DFT results

crystal, case, method, remark, result
otherwise H-saturated Si(001)(2×1), "reaction SiH3CH3(g) → SiH2CH3* + H* (dissociative adsorption) at the two atoms of one dimer (bare Si and bare Si), 2.36 nm² slab cell", transition-state theory on rev-vdW-DF2//r²SCAN+rVV10, r2SCAN+rVV10 missed its lab check on barriers, "log10 of the rate constant of crossing the barrier in s⁻¹ (from the adsorbed state, 800 °C) 10.5; log10 of the rate constant of crossing the barrier in s⁻¹ (from the adsorbed state, 1000 °C) 10.7"
α-cristobalite SiO2(101) with 4.9 single silanols per nm², "reaction O-Ru(EtCp)* + O3 → O-Ru(EtCpO3)* (oxidant's insertion; following O-H* + Ru(EtCp)(dmpd) → O-Ru(EtCp)* + Hdmpd; the grafted Ru is bonded to one O and one OH of the surface; dmpd = 2,4-dimethylpentadienyl), 1.63 nm² cell", transition-state theory on rev-vdW-DF2//r²SCAN+rVV10, not checked against measurements; a spin crossing wasn't calculated; its electronic state is in doubt; one determinant describes ozone poorly; the surface has already gained unpaired spins, "log10 of the rate constant of crossing the barrier in s⁻¹ (from the adsorbed state, 100 °C) 2.1; log10 of the rate constant of crossing the barrier in s⁻¹ (from the adsorbed state, 200 °C) 4.4; log10 of the rate constant of crossing the barrier in s⁻¹ (from the adsorbed state, 300 °C) 6.0; log10 of the rate constant of crossing the barrier in s⁻¹ (from the adsorbed state, 400 °C) 7.0"